* the transition state for diffusion of N into the Ru(0001) surface, the most weakly bound atom of an adsorbed layer of 10.5 N atoms/nm² (6 per cell), with the others left on the surface, between its most stable site on the surface and that up to 2.15 Å deep: rev-vdW-DF2 maximum displacement d_max of any host atom in response to all N in the supercell 1.24 Å, substrate deformation energy per supercell caused by all its N atoms 3.54 eV